Calculated properties

According to LAK with a full core hole on r2SCAN geometries, an O atom (neighbours Zn at 2.00 Å (which has 5 O), Zn at 2.02 Å (4 O), Zn at 2.16 Å (5 O), In at 2.18 Å (5 O); 2.75 Å from the defect) at an O vacancy (charge 0; the missing O was bonded to 3 In; nearest metals In at 1.8 Å, In at 1.9 Å, In at 2.2 Å, Zn at 3.4 Å and Zn at 3.5 Å) in amorphous indium-zinc oxide (5:1 In:Zn) (spectrum broadened by 1 eV, photon energies calibrated using the experimental ZnO peak) (remark: not checked against measurements; a learned potential made the glass; it may ionize in a larger cell; includes a lasting rearrangement of the glass) has a X-ray absorption cross-section σ at O K-edge peak 1 of 3 of 1.07 Mb, a maximum cross-section σ_max of O K-edge absorption peak 2 of 3 of 0.82 Mb and an oxygen K-edge X-ray absorption cross section at peak 3 of 3 of 0.52 Mb.
According to HSE06 on r2SCAN geometries, an O atom (bonded to 3 In; 3.95 Å from the defect) at interstitial H (charge -1; as a hydroxyl; nearest metals Ga at 2.7 Å, Zn at 2.7 Å, In at 2.8 Å, In at 3.0 Å and In at 3.2 Å) in amorphous oxide with a metal composition of In:Ga:Zn = 10:1:1 (remark: such values missed their lab check; a learned potential made the glass; it may ionize in a larger cell; metals trap two of the electrons, and in HSE06 such forms are almost never as stable as charge +1; includes a lasting rearrangement of the glass) has a ¹⁷O QCC (C_Q) of 4.99 MHz.
At the HSE06 on r2SCAN geometries level, an O atom (bonded to 3 In and 1 Zn; 3.14 Å from the defect) at two interstitial H from a split H2 (charge 0; as one H on metal and a hydroxyl; the metals nearest to either H are Zn at 1.6 Å, Zn at 2.4 Å, In at 2.5 Å, Zn at 2.6 Å and In at 2.7 Å) in amorphous indium-zinc oxide (2:1 In:Zn) (remark: such values missed their lab check; a learned potential made the glass) shows a ¹⁷O QCC (C_Q) of 0.75 MHz.
At the LDA on r2SCAN+rVV10 geometries level, a w-Al0.67Sc0.33N(0001) capacitor (Pt(111) electrodes, shorted, V = 0) (8 cation planes thick, ordered alloy with zigzag chains of the rarer cation, fcc Pt strained to fit the film, abrupt single-domain model, polarized from bottom to top, with one added N atom in the top electrode, one per 55 Å², neutral cell) (remark: not checked against measurements) shows an uncorrected formation energy of the extra N referenced to N2 at 0 K of 0.21 eV.
At the PBEsol on r2SCAN geometries level, one impact of a neutral 5 eV H atom on Si(100)-(2×1):Br with one Br per dimer Si atom (perpendicular incidence, target point 0.1 Å from the highest Si, line 0.77 Å from Br lying 2.1 Å above the top and 0.10 Å from Si lying at the top, substrate at 0 K) (remark: not checked against measurements; a longer run might end differently; one trajectory, not a mean) shows a permanent energy change from the H impact (relaxed slab with the H and any ejected species at rest, vs. untouched slab and free projectile) of -0.98 eV.
According to r2SCAN+rVV10 on r2SCAN geometries, brittle cleavage parallel to the (100) crystallographic plane of CdTe [#216] (cleaved between atomic layers 1.64 Å apart, one surface Te-terminated and the other Cd-terminated) (remark: not checked against measurements) has an ideal cleavage strength (rigid separation, estimated at the opening where the r2SCAN stress peaks) of 12.8 GPa.
According to r2SCAN, wz-AlN:Ca,Ti with 8.33% Ca and 8.33% Ti as percentages of all cation sites ((0001) film, -2% biaxial strain, one Al40Ca4Ti4N48 SQS, lowest-barrier unconstrained switching path found, 48 f.u.) (remark: not checked against measurements) has a barrier height for polarization switching of 84.7 meV per formula unit.
At the RPBE on r2SCAN geometries level, Fe diffusion via vacancies in Si3Ti5 [#193] (substituting for Ti, as a complex with a vacant Ti site) (remark: not checked against measurements; a lower path may be missing; activation energies built on it missed their lab check) shows an activation energy for migration in the [001] direction of 2.51 eV, an upper bound on the 3D migration barrier of 2.67 eV and a peak energy of the highest impurity–vacancy exchange step, measured from the most strongly bound impurity–vacancy pair of 2.35 eV.
According to RPBE ΔSCF on r2SCAN+rVV10 geometries, an F atom (bonded to Ti of the surface) of adsorbed atomic F on NH-terminated TiN(111) (1 ML of NH on the sites of the next N layer) (areal coverage of 1.08 per square nanometer) (remark: not checked against measurements; an idealized termination; a bond of the surface opens; the hole is probably overscreened in this small cell) has a F 1s binding energy shift relative to F bonded to H in gas-phase HF (work function of the adsorbate-free surface added) of -6.39 eV.
According to DD-PBE0 on HSE06 geometries, a defect pair of Na in an interstitial position and Mg incorporated on the Si sublattice in quartz (O2Si) [#154] (charge 0, spin 1/2, about C1 symmetry, nucleus: Na with 6 O at 2.19 to 2.46 Å, part of the defect, 2.46 Å from the atom with the most spin) has a ²³Na nuclear quadrupole coupling constant of -5.71 MHz and an atomic spin population (Voronoi partitioning) of -0.004 electrons.
At the rev-vdW-DF2 level, the CCHCHCCHC* → CHCCHCHC* + C* step on the mixed Mo/Si-terminated (110) surface of tetragonal MoSi2 shows a C···C distance in the TS, breaking bond of 2.40 Å, a magnitude of the imaginary frequency at the transition state in the rigid-slab approximation of 227 cm-1, a net charge on the adsorbate at the saddle point (Bader partitioning) of -4.46 e and a ZPVE correction to the forward barrier height of -0.11 eV.
According to r2SCAN, the FLi(111) surface [#225] (16.1 Å slab cleaved between layers 1.15 Å apart to expose Li and F on opposite faces, positions optimized in the 1×1 cell, lithium lying 2.35 Å below the highest atom of the lithium face) (remark: a lower structure may be missing; may depend on the slab's thickness) has a z − z_bulk (z along the outward surface normal) of -0.13 Å, a magnitude of the lateral shift from the unrelaxed bulk position of 0.00 Å, a Bader effective charge Q of 0.91 e, a minimum Li-F distance of 1.905 Å and a local magnetic moment of 0.00 μB.
According to RPBE on r2SCAN+rVV10 geometries, Nb adatom on a free-standing GaSe monolayer containing a single top-layer Se vacancy (remark: not checked against measurements; a trap on the path costs more to leave; from below, a trap on the path costs more to leave; assumes that the spin changes freely; leaving the opening costs more; this method shows no barrier at that structure) has a through-sheet diffusion barrier from below, starting at the landing site of -0.11 eV.
At the PBEsol (partly with r2SCAN force constants) + T-matrix and Boltzmann transport level, P in an interstitial position in diamond-cubic Ge (1×10²⁰ cm⁻³ of defects in the -1 charge state, neglecting phonon-carrier scattering) (remark: the same calculation in r2SCAN missed its lab check on dopants that give free carriers; rough, as its electronic state depends on the k-points; the host's gap nearly or wholly closes in this functional; rough, as an atom is too loosely held to be harmonic; sensitive to a small gap between the defect's levels) shows an average phonon-defect scattering rate at 0.5 THz of 0.36 ns⁻¹, an average phonon-defect scattering rate at 1 THz of 85 ns⁻¹, an average phonon-defect scattering rate at 1.5 THz of 79 ns⁻¹, an average phonon-defect scattering rate at 2 THz of 91 ns⁻¹, an average phonon-defect scattering rate at 3 THz of 97 ns⁻¹ and an average phonon-defect scattering rate at 4 THz of 22 ns⁻¹.
At the DD-r2SCAN level, a defect pair of H in an interstitial position and Sr incorporated on the Hf sublattice in ferroelectric orthorhombic HfO2 (minimum-energy configuration at every charge state) (remark: not checked against measurements) shows a P_min (q = -1, E_F at VBM), lowest principal value of the elastic dipole tensor P_ij (P > 0 for expansion) of 16.3 eV, an intermediate principal value of the force dipole tensor (elastic dipole, positive for dilation of the crystal) in the -1 charge state, E_F at the valence band top of 22.4 eV and a maximum principal elastic dipole, charge -1, E_F − E_VBM = 0 (positive for expansion) of 27.2 eV.
According to LAK ΔSCF on r2SCAN geometries, a Ga atom (with a share of the trapped electrons; neighbours O at 1.88, 1.88 and 1.94 Å; nearest metal In at 2.67 Å; 1.5 Å from the defect) at an O vacancy (charge 0; the missing O was bonded to 1 In and 2 Ga; nearest metals Ga at 1.5 Å, In at 1.6 Å, Ga at 2.6 Å, Ga at 3.3 Å and In at 3.4 Å) in amorphous indium-gallium oxide (1:1 In:Ga) (remark: not checked against measurements; a learned potential made the glass) has a Ga 2p XPS binding energy shift vs. the mean over Ga atoms in the defect-free film of -0.24 eV.
According to r2SCAN + one-dimensional multiphonon theory with HSE06 coupling, Cu incorporated on the Ti sublattice in anatase O2Ti (net magnetization 2 μB (q = -1), 1 μB (q = -2)) (remark: the carrier changes its orbital on the way; the host also self-traps holes; from an extrapolated curve; other routes probably dominate; such values missed their lab check badly, and real capture can be far faster) has a hole capture cross section by direct multiphonon emission at 300 K for the defect in charge state -2 of 5.1e-19 cm².
According to RPBE, a 3-atom Sb cluster on bare C54-TiSi2(001) (lowest-energy configuration found, surface reaction allowed) (remark: the same calculation in r2SCAN+rVV10 missed its lab check; it reacts with the surface, and a lower structure may well be missing; the thin slab distorts; the surface is metastable, as it has a lower form) has a −E_form per atom of the adsorbed cluster, relative to isolated adatoms (positive = stable) of -0.32 eV and a binding energy per atom relative to free atoms (positive = bound) of 3.09 eV.
According to r2SCAN+rVV10, polar orthorhombic (Pca21) Hf0.5Zr0.5O2 with Sr on 3.12% of the cation sites and compensating vacancies on 1.56% of the O sites ((111) film at -1% biaxial strain, one quasi-random Zr16Hf15SrO63 cell, uniform polarization reversal with oxygen crossing the cation planes, through Pbcm) has a cell volume per cation at the saddle point of 32.82 Å³ and a calculated bandgap (at the transition state) of 3.95 eV.
According to HSE06, Os incorporated on the Sn sublattice in rutile O2Sn [#136] (total magnetic moment 0 μB for q = +2 and 1 μB for q = +1, metastable configuration at q = +1) (remark: a lower electronic state was found) has an E(2+/+) - E_VBM of 1.16 eV and an E_CBM - E(2+/+) of 1.70 eV.
At the HSE06 on r2SCAN+rVV10 geometries level, AbA-BcB-AbA-BcB-CaC-BcB-stacked 6L WS2 (stacking order: bottom → top, anions: uppercase) (remark: not checked against measurements) shows a fraction of the CBM state localized on layer 5 from the bottom of 0.00 % and a fraction of the CBM state localized on layer 6 from the bottom of 0.00 %.
According to r2SCAN+rVV10, the reaction Si-O + NH3 → Si-NH2 + H-O of one molecule with one Si-O bond in amorphous ZrSiO4 (at one 1.68 Å bond picked as typical, with the attacked Si bonded to 4 O, and the leaving O to 2 Si and 1 Zr at angles of 87° and 123° to the bond) (remark: barely checked against measurements; a learned potential made the glass; other bonds change too; probably about 0.2 eV too low, to judge by coupled cluster on molecules; the search is unsure in glasses with a metal; the highest of 3 saddles; a higher saddle may lie on the way) has a saddle-point energy (isolated molecule + pristine glass taken as zero) of 2.21 eV.
According to harmonic transition-state theory on optB88-vdW//rev-vdW-DF2, the reaction CH2C(O)CHC(CH)O* + O* → CH2C(O)CHC(C)O* + OH* on Rh(100) (remark: the same calculation in rev-vdW-DF2 missed its lab check on barriers) has a log10 of the forward reaction rate per site in s⁻¹ at unit coverages and 200 °C of 2.1, a log10 of the forward reaction rate per site in s⁻¹ at unit coverages and 300 °C of 3.9, a log10 of the forward reaction rate per site in s⁻¹ at unit coverages and 400 °C of 5.2 and a log10(k_rev/s⁻¹) at 300 °C, per site at unit coverages of 3.0.
At the HISS level, an O vacancy with added H near the HfO2/GaN(0001) interface (0.8 Å inside the a-HfO2 layer, measured from interface 1 with the Ga-face (0001) of GaN) (remark: one site in one model; includes a wider rearrangement of the stack; a lower structure may be missing; the passivant doesn't stay bonded at the defect; not checked against measurements) shows an E_b(H) at constant q = +2 (vs. free H atom, E_b > 0 means bound) of 2.54 eV and a binding energy (BE) relative to gas-phase atomic H (E_F − E_VBM = 0 in GaN, positive means bound) of 4.91 eV.
At the LDA on r2SCAN+rVV10 geometries level, a shorted capacitor of polar (Pca21) Hf0.5Zr0.5O2 (001) between Al(110) electrodes (8 cation planes thick, ordered alloy, fcc Al strained to fit the film, abrupt single-domain model, polarization counted from cubic fluorite) (remark: the same calculation in r2SCAN+rVV10 missed its lab check; the electrode is strained by up to 6.9%; an electrode reconstructed; includes any change in the interface's bonding) shows a Δφ_Bn on switching P from pointing toward the electrode to pointing away from it of -0.42 eV.
At the DD-PBE0 on HSE06 geometries level, Fe on Ga's site next to Zr on Ga's site in beta-Ga2O3 [C2/m] (charge +1, spin 5/2, on the Ga site with 6 O at a mean 2.00 Å and the Ga site with 6 O at a mean 2.00 Å, about C1 symmetry, nucleus: Zr with 6 O at 2.01 to 2.17 Å, part of the defect, 3.13 Å from the atom with the most spin) shows an atomic spin population (Voronoi partitioning) of 0.001 electrons.
According to PBEsol on HSE06 geometries, a defect pair of a vacant N site and Si incorporated on the Al sublattice in wurtzite AlN [#186] (charge state -1, total spin 1/2, point group approx. Cs) has a spin population summed over all Al atoms of 0.62 electrons, a spin population summed over all N atoms of 0.30 electrons and a spin population summed over all Si atoms of 0.08 electrons.
At the LDA level, the SnS-type PbTe monolayer (polar initial guess, then relaxed) (remark: not checked against measurements; it has no polar well) shows a valence-band maximum (VBM) vs. vacuum above the slab of -4.593 eV and an energy of the conduction band bottom with the top-side vacuum level set to zero of -3.524 eV.
According to r2SCAN-D4//ωB97X-D3(BJ), the product complex of the gas-phase protolysis Ir(acac)(CO)2 + PH3 → Ir(PH2)(CO)2 + Hacac (singlet; Hacac: acetylacetone (enol), acac: acetylacetonate) (remark: not checked against measurements) has an enthalpy relative to the separated reactants at 298 K of 20.0 kJ mol⁻¹.
At the B2GP-PLYP-D3(BJ)//ωB97X-D3(BJ) level, the gas-phase ion-pair formation e⁻ + LaCp2H → LaCpH⁺ + Cp⁻ + e⁻ (remark: not checked against measurements) shows a minimum energy thermochemically required for the reaction at 0 K of 7.67 eV.
According to PBEsol ΔSCF on r2SCAN+rVV10 geometries, an I atom (in I3Ti; bonded to Ti, and to Co and Si of the surface) of reacted TiI4 (split into I3Ti (on Co and Si) and I (on Co and Si)) on clean Si-Co-Si trilayer-terminated CoSi2(111) (areal coverage of 0.91 per square nanometer) (remark: not checked against measurements; other products may be lower) has a core-level I 3d5/2 binding-energy shift (relative to I bonded to Ti in gaseous titanium tetraiodide, after adding the adsorbate-free surface's work function) of -1.32 eV.
At the rev-vdW-DF2 level, an ordered monolayer of the amine C12H27N (R-NH2 → RNH2*, R = dodecyl) on pristine Re(0001) (3.81 × 10¹⁴ molecules/cm², 1 per cell) (remark: this kind of calculation missed its lab check) shows a SAM thickness (uncoated surface's top atom to molecules' top atom, H atoms excluded) of 12.1 Å.